When the (101̄0) facet of InPdSr (space group P6̄2m) (6.5 Å thin film) is calculated with DFT (r2SCAN), the mean distance to the nearest neighbour is 2.902 Å, the distance between the film's outermost nuclei is 5.370 Å and the shortest distance between two atoms is 2.745 Å.
When the (11-20) surface of LaAuAsH (space group P3m1) (6.5 Å film) is calculated with sX-LDA, the ionization potential is 4.60 eV.
We ran r²SCAN+SOC on the neutral point defect Cu_{Te} (3-fold site) in CuScSrTe₃ (space group Cmcm) (36 atoms per supercell, pure elements as reference) (remark: doubtful: it includes the strain energy of another functional's geometry) and found that its defect formation energy is 3.71 eV.
We ran DFT (LDA) on the point defect Hf_{Ta} in 2H-TaS₂ (space group P6₃/mmc) (Hf doping level: 4.17%) (remark: doubtful: the cells may differ in a second way, such as a distortion that only some of them made, so their differences needn't come from the stated change) and found that its density of states within about 0.4 eV of the Fermi level is 0.612 states/eV per atom.
When the (112̄0) facet of PbPdF₆ (space group R3̄m) (11.0 Å thin film) is calculated with PET-MAD-S 1.6 (machine-learned potential), the surface energy is 0.25 J/m².
When the (110) surface of ZrTi4Co (space group P4/mmm) (6.3 Å film) is calculated with DFT (r2SCAN) (remark: doubtful), the work function is 3.95 eV.
We ran mBEEF on Ca substituting for Ba in BaMg2 (space group P63/mmc) (1 in 12) and found that its density of states within about 0.4 eV of the Fermi level is 0.748 states/eV per atom.
We ran mBEEF on the (110) facet of PdTaTiHf (space group P4mm) (4.6 Å thin film) and found that its work function is 3.95 eV.
When HfNbC (space group Cm) is calculated with PET-OMat-S (machine-learned potential), the energy of formation is -0.59 eV per atom.
We ran DFT (r2SCAN) on the (100) surface of Rh3Ni (space group I4/mmm) (3.7 Å film) (remark: doubtful) and found that its surface energy is 2.46 J/m².
We ran DFT (r2SCAN) on the point defect Cd_{Al} (next to 10 Al and 3 Co) in Al₅Co₂ (space group P6₃/mmc) (on 1 of 20 sublattice sites) and found that its substitution energy is 1.23 eV.
We ran DFT (LDA) on the (111) facet of Sn₂Sc₆O (space group Fm3̄m) (20.5 Å thin film) and found that its work function is 3.50 eV.
We ran rev-vdW-DF2 on the point defect Hf_{Mo} in Mo₂WTaSe₈ (space group P6̄m2) (on 1 of 6 sublattice sites) and found that its density of states within about 0.4 eV of the Fermi level is 0.369 states/eV per atom.
When SrCa3O12 (space group C2) is calculated with DFT (r2SCAN), the energy of formation is -1.57 eV per atom.
When undoped SnSrO3 (Pnma) is measured, the band gap is 3.93 eV. We ran DFT-PBEsol on the point defect Fe_{Sn} in SnSrO₃ (space group Imma) (on 1 of 6 sublattice sites) (remark: doubtful) and found that its theoretical widest gap near the Fermi level is 0.728 eV.
When the point defect Pd_{Sn} in L12 SnPt₃ (space group Pm3̄m) (on 1 of 8 sublattice sites) is calculated with DFT (r2SCAN), the substitution energy is 1.82 eV.
When the point defect Ni_{Pd} (13-fold site) in BiPd₂ (space group P6̄2m) (on 1 of 18 sublattice sites) is calculated with SG4, the density of states within about 0.4 eV of the Fermi level is 0.511 states/eV per atom.
When CdPbI₄ (space group C2/m) is calculated with PET-OMat-S+D3(BJ) (machine-learned potential), the energy of formation is -0.89 eV per atom.
We ran v2-sregTM on a neutral Hf vacancy (site 3 of 3) in Hf3VC2As2 (space group P3m1) (32-atom cell) and found that its density of states within about 0.4 eV of the Fermi level is 0.464 states/eV per atom.
We ran BLYP on the point defect As_{Se} in AgYBaS₂Se (space group Cmcm) (on 1 of 6 sublattice sites) (remark: doubtful: the moment doesn't fit the electron count, so bands are partly filled on this k-mesh) and found that its theoretical widest gap near the Fermi level is 1.264 eV and its theoretical gap between filled and empty levels is 0.000 eV.
When delta-WC is calculated with HSEsol, the density of states within about 0.4 eV of the Fermi level is 0.101 states/eV per atom.
When a neutral Ge vacancy in Mn6Ge2P (space group P-62m) (27-atom cell) is calculated with r²SCAN+rVV10, the density of states within about 0.4 eV of the Fermi level is 0.394 states/eV per atom, the spin polarisation near the Fermi level is -44.05 %, the net spin moment of the cell is 56.3 μB and the largest spin moment on one atom is 3.547 μB.
We ran optPBE-vdW on the neutral point defect Fᵢ in IrMgRbCl₆ (space group P312) (27 atoms per supercell, pure elements as reference) (remark: doubtful: it includes the strain energy of another functional's geometry) and found that its defect formation energy is -1.61 eV.
When Zn₆MnMg (space group Amm2) is calculated with DFT (r2SCAN), the net moment is 0.40 μB per atom.